Computed values

Formula; Case; Functional; Remark; Quadrupole coupling C_Q of ¹¹⁵In [MHz]
amorphous phase of InGaZnO4 (3 K/ps quench); "In atom (bonded to 6 O; to 5 O without the defect; 3.59 Å from the defect) at interstitial H (charge -1; as a hydroxyl; nearest metals Ga at 2.4 Å, Zn at 2.5 Å, Ga at 2.5 Å, Zn at 2.7 Å and Zn at 2.8 Å)"; LAK on r2SCAN geometries; "such values missed their lab check, which had only other elements; a learned potential made the glass; it may ionize in a larger cell; metals trap two of the electrons, and in HSE06 such forms are almost never as stable as charge +1; includes a lasting rearrangement of the glass"; -351